First-principles data

compound, case, theory, result
transition state for the gas-phase silylation reaction SnCl4 + Si2Cl6 → Sn(SiCl3)Cl3 + SiCl4, singlet path, ωB97X-D3(BJ), length of the developing silicon–chlorine bond 2.28 angstrom; forming-bond Si-Cl Mayer BO 0.76
TS of the ligand exchange TiHCl3(g) + SiH4(g) → TiH2Cl2(g) + SiH3Cl(g), singlet path, ωB97X-D3(BJ), length of the developing silicon–chlorine bond 2.29 angstrom; forming-bond Si-Cl Mayer BO 0.69
TS of the ligand exchange ZrHCl3(g) + SiH4(g) → ZrH2Cl2(g) + SiH3Cl(g), singlet path, ωB97X-D3(BJ), length of the developing silicon–chlorine bond 2.30 angstrom; forming-bond Si-Cl Mayer BO 0.71
transition state of the gas-phase ligand exchange MoCp2Cl2 + Si2H6 → MoHCp2Cl + SiH3SiH2Cl, singlet path, ωB97X-D3(BJ), length of the developing silicon–chlorine bond 3.03 angstrom; forming-bond Si-Cl Mayer BO 0.13
first transition state in the aqueous cleavage of the Si-Cl bond of Si(SiH3)3-Cl (a cluster model of silicon after a halogen's etch) by HF, "1 further explicit water, etchant at 1 mol/L, associative path; at this point: Si-F forms and H transfer", B3LYP-D4/C-PCM, "internuclear distance of the scissile Si–Cl bond to the leaving group 2.337 angstrom; abs(ν_imag) 202 cm⁻¹; r(Si–F, forming) 2.060 angstrom; angle of the bond being formed to the leaving-group bond 179 °"